| Compound | Space group | System | Method | Remark | Result |
|---|---|---|---|---|---|
| copper chromium hafnium selenide CuCrHfSe4 | P2/m, monoclinic | +2% uniaxial strain along [001], other dimensions held | PET-OMat-S (machine-learned potential) | - | strain energy per atom 2.142 meV atom⁻¹; longitudinal stress in uniaxial tension (+) or compression (−) 1.617 GPa |
| WMoSe4 | P-6m2 | -1.2% biaxial strain in the (0001) plane | LDA | - | strain energy per atom 4.181 meV atom⁻¹; mean biaxial stress (tension positive) -2.950 GPa |
| LuSc3Ga2Al2O12 | R3, rhombohedral | +2.4% uniaxial strain along [0001], other dimensions held | r²SCANh | doubtful: it includes the strain energy of another functional's geometry | strain energy per atom 14.76 meV atom⁻¹ |
| indium gallium selenide In3GaSe4 | P3m1, trigonal | +2% biaxial strain in the (0001) plane, other dimensions held | PET-OMAD-S+D3(BJ) (machine-learned potential) | - | strain energy per atom 6.227 meV atom⁻¹; mean biaxial stress (tension positive) 1.792 GPa |